brookite TiO2 (space group Pbca), N on O's site, site 8c at 0.18 0.51 0.35 by r²SCAN with HSE06 band edges (remark: further charges may be stable) -> full width at half maximum of the emission band at 300 K for electron capture at charge 0 0.66 eV
(10-11) B9MgN surface (space group R-3m), terminated by 3 B over B by r2SCAN -> WF 4.84 eV
diamond cubic silicon (space group Fd-3m), pair made of antimony at a substitutional site and a nickel interstitial (Sb_Si–Ni_i) by HSE06 -> binding energy E_b (positive means attraction) for p-type limit, E_F = E_v -0.12 eV, binding energy E_b (positive means attraction) for E_F = E_v + E_g/2 -0.12 eV, binding energy E_b (positive means attraction) for n-type limit, E_F = E_c -0.12 eV, binding energy E_b (positive means attraction) for neutral defects -0.12 eV
chalcopyrite BeP2Sn, beryllium-site aluminum (Al_Be) by r²SCAN with HSE06 band edges -> ε(+/0) − E_v 1.61 eV, donor ionization energy (+/0) 0.03 eV
(001) Ge2IrLaMn surface (space group I-4m2), terminated by La over Ge and, on the other side, terminated by Ge over MnIr by r2SCAN -> averaged surface energy E_surf 1.39 J m⁻², isotropic part of the mean tensile surface stress 0.8 N/m
AlN, Ca migration by the interstitial mechanism, wurtzite, charge +2 by CCSD(T) embedded in RPA+ (remark: this method missed its lab check) -> migration barrier in the (0 0 1) plane 0.78 eV
Ag2InGaSe4 (space group I-4), Ag vacancy, site 2c at 0 0.5 0.25, in the growth that favours it most by r²SCAN+rVV10 with HSE06 band edges -> defect formation energy at the valence band maximum (q = 0) 0.72 eV, defect formation energy at the valence band maximum (q = -1) 0.77 eV
Ga7Pt3 (space group Im-3m), neutral missing gallium atom (v_Ga), 12d (0.25, 0, 0.5), Ga-rich chemical potentials by r2SCAN -> defect formation energy without geometry optimisation 1.63 eV, ΔM_tot 0.0 μ_B
zinc-blende gallium arsenide, pair made of antisite gallium on the arsenic sublattice and gallium-site indium (Ga_As–In_Ga) by r2SCAN -> lowest obtained energy ΔE_min at 4.7 Å defect spacing and charge -2, measured from the closest-pair configuration -0.16 eV
La4Ir2Se (space group R-3m) by r²SCAN+rVV10 -> energy of exfoliation 50.2 meV/Å², E_exfol/atom 110 meV per atom, exfoliation energy E_exf referenced to a more stable stacking sequence 51.4 meV/Å², monolayer DOS at E_F 0.51 per eV per atom, monolayer WF 2.62 eV
(001) B19 PtV surface (space group Pmma), terminated by Pt over V by r2SCAN -> surface energy 2.12 J m⁻²
(101) CaBe2Ge2-type HoIr2Si2 surface, terminated by IrSi over IrSi and IrSi by r2SCAN -> WF 5.06 eV
Ru0.067Al0.933As (space group F-43m), random-alloy phase by r2SCAN -> enthalpy of mixing 44.5 meV per atom, solid-solution interaction parameter W 1.430 eV per shared site, ρ 3.90 g/cm^3, relative volume of mixing ΔV_mix/V_Vegard 0.4 %
AgBiCa (space group P63mc), calcium-site lanthanum (La_Ca) by r²SCAN+rVV10 with HSE06 band edges -> ε(+/0) − E_v 0.12 eV, donor ionization energy (+/0) 0.00 eV
MnC6N2H4Br2 (space group P21) by r²SCAN+rVV10 -> magnetic moment per atom 0.00 Bohr magnetons per atom
(210) F2Mn3O4Si surface (space group Pnma), terminated by Mn over F (out of OF), O (out of OF) and MnSiO2, from the bulk band edges by r²SCAN+U -> CBM depth below vacuum 2.08 eV